(11-20)-oriented InTi2N surface (R-3m), 7.7 Å slab
functional: r2SCAN+SOC
density of states within about 0.2 eV of the Fermi level: 0.645 states/eV per atom

(110)-oriented Sn4NiLa2 surface (Amm2), 8.0 Å slab
functional: GGA-PBEsol
density of states within about 0.2 eV of the Fermi level: 0.745 states/eV per atom

CoNbTa (Fmmm)
functional: HSE12
density of states within about 0.2 eV of the Fermi level: 0.523 states/eV per atom

Sc2Zr2Ag (I4/mmm)
functional: DFT-LDA
density of states within about 0.2 eV of the Fermi level: 1.252 states/eV per atom

(11-20)-oriented Al5Ni2Rh2Ir surface (R3m), 6.2 Å slab
functional: r2SCAN meta-GGA
remark: doubtful
density of states within about 0.2 eV of the Fermi level: 0.460 states/eV per atom

Nb5Ta4 (P-3m1)
functional: GGA-PBEsol
density of states within about 0.2 eV of the Fermi level: 1.376 states/eV per atom

Ru3Ti5, (110) thin film, about 9 Å thick, with iron in place of the outermost ruthenium
functional: HSE06 hybrid DFT
density of states within about 0.2 eV of the Fermi level: 0.478 states/eV per atom

W3GeSi5, (110) thin film, about 9 Å thick, with platinum in place of the outermost germanium
functional: HSE06 hybrid DFT
density of states within about 0.2 eV of the Fermi level: 0.290 states/eV per atom

diindium selenide (In2Se) (P-3m1), (11-20) surface plane, 8.1 Å slab
functional: rMS-RPBEl
density of states within about 0.2 eV of the Fermi level: 0.062 states/eV per atom

AlCu3Pt4 (C2/m)
functional: vdW-DF3-opt1
density of states within about 0.2 eV of the Fermi level: 0.374 states/eV per atom

TaNbN (P21/m), (010) surface, 7.7 Å film
functional: r2SCAN meta-GGA
density of states within about 0.2 eV of the Fermi level: 0.580 states/eV per atom

SiSn (I213)
functional: DFT-LDA
density of states within about 0.2 eV of the Fermi level: 0.404 states/eV per atom

Zr4N5, (100) thin film, about 11 Å thick, with carbon in place of the outermost nitrogen
functional: GGA-PBEsol
density of states within about 0.2 eV of the Fermi level: 0.147 states/eV per atom

YScRhPt (P4mm), (110) surface, 4.7 Å film
functional: EV93
remark: doubtful
density of states within about 0.2 eV of the Fermi level: 0.728 states/eV per atom

Sr6Sb3O2, (101) thin film, ~15 Å thick, indexed on the ordered crystal's axes, outermost O replaced by C
functional: GGA-PBEsol
density of states within about 0.2 eV of the Fermi level: 0.825 states/eV per atom

RuRh2 (P-3m1)
functional: HSE06 hybrid DFT
density of states within about 0.2 eV of the Fermi level: 0.818 states/eV per atom
mean Fermi velocity: 7.036 10⁵ m/s

Y3GeTe2 (Immm)
functional: HSE06 hybrid DFT
density of states within about 0.2 eV of the Fermi level: 0.284 states/eV per atom

(110)-oriented Pd4Pt4Mg surface (I4/mmm), 11.8 Å slab
functional: r2SCAN meta-GGA
density of states within about 0.2 eV of the Fermi level: 1.263 states/eV per atom

(001)-oriented MnTiSc2Si2 surface (P-4m2), 7.0 Å slab
functional: GGA-PBEsol
density of states within about 0.2 eV of the Fermi level: 0.826 states/eV per atom
spin polarisation near the Fermi level: 7.32 %
largest spin moment on one atom: 1.626 μB

(110)-oriented PdPtCa2 surface (Fm-3m), 7.3 Å slab
functional: HSEsol
remark: doubtful
density of states within about 0.2 eV of the Fermi level: 0.256 states/eV per atom

(11-20)-oriented Nb2Ta2CN surface (P3m1), 7.8 Å slab
functional: r2SCAN meta-GGA
density of states within about 0.2 eV of the Fermi level: 0.670 states/eV per atom

Ir2MoTi3 (Cmmm)
functional: DFT-LDA
density of states within about 0.2 eV of the Fermi level: 0.453 states/eV per atom

(100)-oriented Sn2Al2Sr3 surface (Immm), 4.5 Å slab
functional: HSE06 hybrid DFT
density of states within about 0.2 eV of the Fermi level: 1.090 states/eV per atom

SnPd6Sb2 (P-62m)
functional: GGA-PBEsol
density of states within about 0.2 eV of the Fermi level: 0.350 states/eV per atom

Ti5VRh6 (Immm), (001) surface, 18.1 Å film
functional: r2SCAN+D3(BJ)
density of states within about 0.2 eV of the Fermi level: 0.722 states/eV per atom

(100)-oriented CrRuO4 surface (Cmmm), 12.6 Å slab
functional: GGA-PBEsol
remark: doubtful
density of states within about 0.2 eV of the Fermi level: 0.653 states/eV per atom
spin polarisation near the Fermi level: 23.62 %
largest spin moment on one atom: 1.620 μB

TiNb2Si2 (P4/mbm), (101) surface, 9.2 Å film
functional: HSE06 hybrid DFT
density of states within about 0.2 eV of the Fermi level: 0.351 states/eV per atom

(110)-oriented ordered Mg0.8Zn0.2Rh surface (P4/mmm), 6.5 Å slab
functional: HSE06 hybrid DFT
remark: doubtful
density of states within about 0.2 eV of the Fermi level: 0.616 states/eV per atom

(010)-oriented Mo2WTa2 surface (Fmm2), 6.8 Å slab
functional: HSE06 hybrid DFT
density of states within about 0.2 eV of the Fermi level: 0.758 states/eV per atom

Hf2Co4Ga3 (C2/m), (010) surface, 8.6 Å film
functional: HSE06 hybrid DFT
density of states within about 0.2 eV of the Fermi level: 0.245 states/eV per atom
spin polarisation near the Fermi level: 43.49 %
largest spin moment on one atom: 1.607 μB

(10-10)-oriented GaZn2Y surface (P63/mmc), 11.1 Å slab
functional: r2SCAN+D3(BJ)-ATM
density of states within about 0.2 eV of the Fermi level: 0.319 states/eV per atom

(010)-oriented Cu5Pd6Ta surface (Cmmm), 5.9 Å slab
functional: GGA-PBEsol
density of states within about 0.2 eV of the Fermi level: 0.316 states/eV per atom